When Mo substituting for Mg (site 2 of 3) in wadsleyite (Mg2SiO4) [Imma] (1 in 16) is calculated with DFT-HSE06 (remark: doubtful: differences from other cells or methods may come from unequal k-meshes, smearings or other settings), the maximum spin magnetic moment on a single atom is 1.256 μB.